Simulation summary

crystal  symmetry  system  theory  remark  result
La3Pd2NiSn3  P31m, no. 157  -  N12  -  near-Fermi-level density of states (DOS, window half-width ≈ 0.4 eV) 0.478 states/eV per atom
CoCu6  R-3m  -  DFT (PBEsol)  without LO-TO splitting  top zone-centre optical mode 274 1/cm
ZnInGa  -  (001) film, about 12 Å thick (on the ordered crystal's own axes), with Pb for the outermost Ga  DFT (PBEsol)  -  mean NN distance 2.685 Å; geometric thickness (center to center of the outermost atoms) 11.61 Å; minimum distance d_min from a substitution site to any atom in the rest of the slab 2.842 Å
Ta4V5WC5  P3m1, no. 156  zirconium substituting for tantalum (site 2 of 4), 25% Zr-doped  WC  -  near-Fermi-level density of states (DOS, window half-width ≈ 0.4 eV) 0.550 states/eV per atom
TaRuCu2  I4/mmm, no. 139  (100) surface plane, 7.3-Å-thick slab  DFT (r2SCAN)  -  mean NN distance 2.492 Å; separation of the film's two opposite outermost atomic planes 5.371 Å; separation of the closest pair of atoms 2.432 Å
MgCu2SnTe4  P-42m, no. 111  neutral tin monovacancy, supercell size: 32 atoms, reference: pure elements  BEEF-vdW  doubtful: it includes the strain energy of another functional's geometry  formation energy E_f 1.89 eV
TaIr4Al5  P4/mmm, no. 123  -  PET-OMat-S (machine-learned potential)  -  ΔHf -0.81 eV per atom
La2Zr2GeO9  C2/m, no. 12  fluorine substituting for oxygen (site 7 of 7), sublattice concentration 1/18  DFT (PBEsol)  -  substitutional energy 0.96 eV
CaPtAl  Pbcm, no. 57  -  DFT-LDA  -  near-Fermi-level density of states (DOS, window half-width ≈ 0.4 eV) 0.459 states/eV per atom
Zn3S2Se  P31m, no. 157  (10-10) surface plane, 11.5-Å-thick slab  hybrid DFT (HSE06)  -  E_vac − E_CBM 3.30 eV
Sr2CaO3  P-3m1, no. 164  (10-10) surface plane, 9.2-Å-thick slab  optB86b-vdW  doubtful: it includes the strain energy of another functional's geometry  surface energy 1.79 J/m2
BaPtZn4  Pmma, no. 51  neutral barium monovacancy, supercell size: 24 atoms, reference: pure elements  PET-MAD-S 1.6 (machine-learned potential)  -  formation energy E_f 2.77 eV